First-principles data

[r2SCAN] amorphous multicomponent oxide with In, Ga and Zn cations in a mole ratio of 1:2:1, O atom (bonded to 1 In, 1 Ga and 1 Zn; 3.22 Å from the defect) at an O vacancy (charge +2; the missing O was bonded to 1 In, 2 Ga and 1 Zn; nearest metals Ga at 2.4 Å, Zn at 2.5 Å, In at 2.5 Å, Ga at 2.8 Å and Ga at 3.6 Å) (remark: not checked against measurements; a learned potential made the glass; without the cell's charged background, about 0.2 eV higher per unit of positive charge; with the core hole its sign may differ): initial-state O 1s core-level binding energy shift relative to the O average in the defect-free film = -0.21 eV, O 1s binding energy shift in the initial-state approximation, relative to the same atom without the defect = 0.24 eV
[r2SCAN] amorphous InGaZnO₄ (a-InGaZnO₄), O atom (bonded to 2 In and 2 Ga; 3.06 Å from the defect) at an O vacancy (charge 0; the missing O was bonded to 1 In, 1 Ga and 1 Zn; nearest metals In at 1.4 Å, Ga at 1.6 Å, Zn at 2.3 Å, Zn at 2.8 Å and Zn at 3.0 Å) (remark: not checked against measurements; a learned potential made the glass; with the core hole its sign may differ): initial-state O 1s core-level binding energy shift relative to the O average in the defect-free film = 0.37 eV, O 1s binding energy shift in the initial-state approximation, relative to the same atom without the defect = 0.03 eV
[r2SCAN] amorphous InGaO_x (In/Ga = 1/1), O atom (bonded to 2 In and 1 Ga; 2.81 Å from the defect) at an O vacancy (charge +2; the missing O was bonded to 1 In and 3 Ga; nearest metals In at 2.0 Å, Ga at 2.3 Å, Ga at 2.5 Å, Ga at 2.6 Å and Ga at 2.9 Å) (remark: not checked against measurements; a learned potential made the glass; without the cell's charged background, about 0.2 eV higher per unit of positive charge; with the core hole its sign may differ): initial-state O 1s core-level binding energy shift relative to the O average in the defect-free film = -0.15 eV, O 1s binding energy shift in the initial-state approximation, relative to the same atom without the defect = 0.03 eV
[r2SCAN] amorphous multicomponent oxide with In, Ga and Zn cations in a mole ratio of 4:1:1, O atom (bonded to 3 In and 1 Ga; 3.22 Å from the defect) at interstitial H (charge -1; as a hydroxyl; nearest metals Ga at 2.5 Å, Zn at 2.7 Å, In at 2.7 Å, Zn at 3.1 Å and In at 3.2 Å) (remark: not checked against measurements; a learned potential made the glass; it may ionize in a larger cell; metals trap two of the electrons, and in HSE06 such forms are almost never as stable as charge +1; without the cell's charged background, about 0.2 eV higher per unit of positive charge; with the core hole its sign may differ): initial-state O 1s core-level binding energy shift relative to the O average in the defect-free film = 0.09 eV, O 1s binding energy shift in the initial-state approximation, relative to the same atom without the defect = 0.06 eV